Computed values

DFT (r2SCAN) gives a sodium substitutional on barium (Na_{Ba}) in barium lanthanum ruthenium oxide (Ba2LaRuO6) (space group R-3) (substitution level 1/6) (remark: not the ground state) a net spin magnetisation per cell of 8 μ_B and a highest spin magnetic moment among all atomic sites of 1.733 μ_B.

hybrid DFT (HSE06) gives the (001) face of AuAl intermetallic (space group P4/nmm) (thickness t = 5.3 Å) a calculated band gap of 0.00 eV. When bulk AuAl (phase not stated) is measured, the band gap is 0 eV (metallic, no gap).

DFT (r2SCAN) gives a neutral vacancy on the oxygen sublattice (V_{O}) in titanium ruthenium oxide (TiRuO3) (space group R-3) (40-atom supercell) an average outward relaxation of the first-neighbor shell around the defect of -0.033 angstrom and a maximum atomic displacement in the host lattice of 0.193 angstrom.

MS1 predicts that a manganese substitutional on lithium (Mn_{Li}) (site 1 of 2) in lithium lead fluoride (Li2PbF6) (space group R3) (substitution level 1/8) (remark: doubtful: the run may have ended in a false, metastable or unconverged electronic or spin state) has a net spin magnetisation per cell of 1.999 μ_B and a highest spin magnetic moment among all atomic sites of 2.615 μ_B.

DFT-PBEsol predicts that the (001) face of Nb5GaSn2 intermetallic (space group C2/c) (thickness t = 11.5 Å) has a surface energy per unit area of 2.04 J/m2.

DFT-PBEsol predicts that the (110) surface of Sc3RuPt2 (space group P4/mmm) (9.3 Å film) has a workfunction of 3.95 eV.

hybrid DFT (HSE06) predicts that a neutral titanium antisite on the tungsten site (Ti_{W}) (next to 4 Ti and 4 W) in Ti3W5 intermetallic (space group C2/m) (tungsten-rich, 24 atoms/cell) (remark: doubtful: it includes the strain energy of another functional's geometry) has a defect formation energy of 0.24 eV.

HSE12s predicts that wurtz-stannite ZnCu2SiS4 has a calculated largest spacing between adjacent energy levels near the Fermi level of 2.904 eV and a calculated HOMO-LUMO gap of 2.904 eV. As measured, ZnCu2SiS4 (Pmn21) has a band gap of 3.04 eV (orthorhombic, wurtzite-derived).

MACE-MPA-0 (machine-learned potential) predicts that a neutral In vacancy in Zr4InGeN2 (space group P-6m2) (32-atom cell, from the pure elements) has a defect formation energy of 1.88 eV.

DFT-PBEsol predicts that the (101) face of ZrCo2Ni4 intermetallic (space group I4/mmm) (thickness t = 3.7 Å) has an average nearest-neighbour interatomic distance of 2.355 angstrom, a slab thickness between the outermost nuclei of 2.137 angstrom and a min. internuclear distance of 2.250 angstrom.

DFT (r2SCAN) predicts that a neutral vacancy on the nitrogen sublattice (V_{N}) in hafnium aluminum nitride (Hf6Al2N) (space group Fm-3m) (36-atom supercell) has a density of states N(E) averaged over approximately E_F ± 0.4 eV of 0.712 states/eV per atom.

optB88-vdW predicts that a tungsten substitutional on bismuth (W_{Bi}) in BiLa4As2Se (space group P2/m) (substitution level 1/4) has a density of states N(E) averaged over approximately E_F ± 0.4 eV of 0.292 states/eV per atom.